r²SCAN ΔSCF gives an In atom (neighbours O at 2.07, 2.16, 2.20, 2.27, 2.27 and 2.31 Å; nearest metal Ga at 2.99 Å) in InGaZnO4 (amorphous, low density, 4.75 g/cm³) (quenched sample no. 5, free of defects) (remark: not checked against measurements; a learned potential made the glass) a ΔE_B(In 3d) with respect to the pristine-film In average of -0.14 eV.